Si on a Ni site at the Σ9 (221)[1$\bar{1}$0] symmetric tilt grain boundary of CsCl-structured NiAl, substituting on the most open Ni site, one solute atom per 0.74 nm² by DFT-r2SCAN (remark: not checked against measurements) -> solute binding energy relative to a substitutional site in bulk NiAl, negative if bound -0.99 eV